the Co-Pt compound Co4Pt (I4/m, no. 87) was studied in r²SCAN, where its volumetric mass density equals 12.05 g/cc, its formation energy with respect to competing phases equals 58 meV/atom, its cohesive energy (E_coh) equals 4.95 eV/atom and its total density of states (TDOS) at EF equals 0.92 per eV per atom. LiZr63 (Im-3m) was studied in r²SCAN, where its volumetric mass density equals 6.48 g/cc, its formation energy with respect to competing phases equals 112 meV/atom, its cohesive energy (E_coh) equals 5.51 eV/atom and its total density of states (TDOS) at EF equals 1.44 per eV per atom.